Calculated properties

Compound; Space group; Theory; Remark; Result
Cd₃Ga₃Te₂SeI₃; P31m, #157; PET-OMat-S+D3(BJ) (machine-learned potential); -; atomic volume 32 Å3/atom
Mo₂InGaO₆; Pm, #6; HSE06; -; largest atomic spin magnetic moment 1.316 μB
HfAg2In; Fm-3m; SCAN; -; formation energy per atom -0.1 eV atom⁻¹
Ti2Ir; I4/mmm; rev-vdW-DF2; without LO-TO splitting; highest optical phonon frequency at Γ 354 cm^-1
ZrSnS3Se; P3m1; SCAN+rVV10; -; formation energy per atom -1.1 eV atom⁻¹
CuGePTe; R3m; SevenNet-0 (machine-learned potential); -; atomic volume 24 Å3/atom
RbK₂TlBr₄; P2/m, #10; HSE06; -; computed bandgap energy 4.7 eV
SrNiGe3; I4mm; PET-OMat-S (machine-learned potential); -; atomic volume 19 Å3/atom